DFT results

Bi6 O8 S1 in R-3, hole carriers by HSE06 + SOC -> highest power factor over relaxation time (300 K) 18 ×10¹⁰ W/(m K² s), highest power factor over relaxation time (600 K) 27 ×10¹⁰ W/(m K² s), highest power factor over relaxation time (900 K) 29 ×10¹⁰ W/(m K² s)